* GaN(0001), with OH on three in four of the top Ga atoms and H2O on the rest, reaction O-H* + HfCl4 → O-HfCl3* + HCl (first ligand exchange), 1.05 nm² cell: r2SCAN+rVV10 (remark: not checked against measurements; other bonds change too; the polar slab has an unscreened field) E$_{ads}$ before reaction (negative = bound) -2.25 eV, reaction energy from separated reactants to separated products -1.44 eV, reaction energy ΔE, separated reactants → adsorbed products (before desorption) -1.75 eV, energy required to desorb the gaseous product 0.31 eV
* bare α-MoO3(010), etch step ClF3(g) → ClF2 (on 1 O) + F (on 1 Mo) (ClF3 breaking its Cl-F bond), 1.29 nm² cell: ωB97M-V//r2SCAN+rVV10 (remark: not checked against measurements; the slab may be too thin) E$_{ads}$ before reaction (negative = bound) -0.34 eV, reaction energy relative to the separated reactants 0.31 eV
* clean Pt(111), etch step CH3F(g) → CH3 (on 1 Pt) + F (on 1 Pt) (CH3F breaking its C-F bond), 1.07 nm² cell: RPBE//r2SCAN+rVV10 (remark: not checked against measurements; its electronic state is in doubt) E$_{ads}$ before reaction (negative = bound) 0.18 eV, reaction energy relative to the separated reactants 0.45 eV
* hydrogen-covered silicon (001)-2×1 surface containing nonrebonded SB steps, reaction SiCl2(g) + H* → SiHCl2* (insertion in a surface bond) at a surface Si atom at a step's edge, 4.73 nm² cell: rev-vdW-DF2//r2SCAN+rVV10 (remark: not checked against measurements) E$_{ads}$ before reaction (negative = bound) -0.48 eV, reaction energy from separated reactants to product -1.44 eV
* H/Si(001)-(2×1), H-covered everywhere but the reaction site, reaction AsH3(g) → AsH2* + H* (dissociative adsorption) at the two atoms of one dimer (bare Ge and bare Ge), 2.36 nm² cell: r2SCAN+rVV10 (remark: not checked against measurements) E$_{ads}$ before reaction (negative = bound) -0.76 eV, reaction energy from separated reactants to product -2.03 eV
* α-cristobalite SiO2(101) with 4.9 single silanols per nm², reaction O-H* + AlMe2Cl → O-AlMeCl* + CH4 (first ligand exchange), 1.63 nm² cell: ωB97M-V//r2SCAN+rVV10 (remark: not checked against measurements) E$_{ads}$ before reaction (negative = bound) -1.40 eV, reaction energy from separated reactants to separated products -2.77 eV, reaction energy ΔE, separated reactants → adsorbed products (before desorption) -2.94 eV, energy required to desorb the gaseous product 0.17 eV
* amorphous Al$_2$O$_3$ surface with 7.2 OH nm⁻², etch step HCl(g) → Cl (held as an anion, near the surface but with no covalent bond to it) + H (on 1 OH) (HCl splitting its H-Cl bond, starting over Al and O), 1.11 nm² cell: HSE06-D3(BJ)//r2SCAN+rVV10 (remark: not checked against measurements; one patch of a glass that a learned potential made; the surface is metastable, as it has a lower form) E$_{ads}$ before reaction (negative = bound) -0.53 eV, reaction energy relative to the separated reactants -1.35 eV
* H/Ge(001)-(2×1), H-covered everywhere but the reaction site, reaction SiH3Cl(g) → SiH3* + Cl* (dissociative adsorption) at the two atoms of one dimer (bare Ge and bare Ge), 2.56 nm² cell: HSE06-D3(BJ)//r2SCAN+rVV10 (remark: not checked against measurements) E$_{ads}$ before reaction (negative = bound) -0.48 eV, reaction energy from separated reactants to product -1.75 eV
* unmodified ($\bar{1}$11) face of monoclinic-phase HfO$_2$, ligand transfer O* + CCl4 → O-CCl3* + Cl*, which hands Cl to a top Hf atom (originally bonded to 6 O), 1.31 nm² cell: r2SCAN+rVV10 (remark: not checked against measurements) E$_{ads}$ before reaction (negative = bound) -0.85 eV
* H/Si(001)-(2×1), H-covered everywhere but the reaction site, reaction Ge2H6(g) → GeH3* + GeH3* (dissociative adsorption; GeH3 goes to the Si atom and GeH3 to the Sn atom) at the two atoms of one dimer (bare Si and bare Sn), 2.36 nm² cell: rev-vdW-DF2//r2SCAN+rVV10 (remark: not checked against measurements) E$_{ads}$ before reaction (negative = bound) -0.59 eV, reaction energy from separated reactants to product -1.92 eV
* hydroxylated hexagonal La2O3(0001), with 10.0 OH per nm², reaction O-H* + AlMe2Cl → O-AlMeCl* + CH4 (first ligand exchange), 1.20 nm² cell: rev-vdW-DF2//r2SCAN+rVV10 (remark: not checked against measurements) E$_{ads}$ before reaction (negative = bound) -2.51 eV, reaction energy from separated reactants to separated products -3.45 eV, reaction energy ΔE, separated reactants → adsorbed products (before desorption) -3.61 eV, energy required to desorb the gaseous product 0.16 eV
* (100) crystal plane of beta-phase ZrF$_4$, as a surface, ligand transfer F* + SiCl4 → Cl* + SiFCl3, which hands Cl to a top Zr atom (originally bonded to 6 F), 1.54 nm² cell: r2SCAN+rVV10 (remark: not checked against measurements) E$_{ads}$ before reaction (negative = bound) -0.56 eV, reaction energy before product desorption, relative to the separated reactants -0.73 eV, ΔE (separated reactants → separated products, most stable surface structure found) -0.29 eV
* hydroxylated wurtzite ZnO(0001) surface with a bridging OH density of 5.6 nm⁻², reaction O-H* + Sn(NMe2)4 → O-Sn(NMe2)3* + HNMe2 (first ligand exchange), 1.08 nm² cell: rev-vdW-DF2//r2SCAN+rVV10 (remark: not checked against measurements; the polar slab has an unscreened field) E$_{ads}$ before reaction (negative = bound) -1.93 eV, reaction energy from separated reactants to separated products -1.54 eV, reaction energy from separated reactants to separated products, best site found -1.89 eV, reaction energy ΔE, separated reactants → adsorbed products (before desorption) -2.21 eV, energy required to desorb the gaseous product 0.67 eV
* bare InP(110), etch step NF3(g) → F (on 1 In) + NF2 (on 1 P) (NF3 breaking its N-F bond), 1.47 nm² cell: rev-vdW-DF2//r2SCAN+rVV10 (remark: not checked against measurements) E$_{ads}$ before reaction (negative = bound) -0.17 eV, reaction energy relative to the separated reactants -2.05 eV
* β-Si$_3$N$_4$(0001) terminated with 6.0 NH$_2$ and 6.0 NH groups per nm², reaction N-H* + HfCp(NMe2)3 → N-Hf(NMe2)3* + CpH (first ligand exchange), 1.50 nm² cell: rev-vdW-DF2//r2SCAN+rVV10 (remark: not checked against measurements) E$_{ads}$ before reaction (negative = bound) -0.65 eV, reaction energy from separated reactants to separated products 0.39 eV, reaction energy from separated reactants to separated products, best site found 0.29 eV, reaction energy ΔE, separated reactants → adsorbed products (before desorption) 0.06 eV, energy required to desorb the gaseous product 0.34 eV
* bare amorphous InGaZnO4, etch step CH3F(g) → CH3 (on 1 O) + F (on 1 In and 1 Zn) (CH3F breaking its C-F bond), 1.16 nm² cell: RPBE//r2SCAN+rVV10 (remark: not checked against measurements; one patch of a glass that a learned potential made) E$_{ads}$ before reaction (negative = bound) -0.26 eV, reaction energy relative to the separated reactants 0.06 eV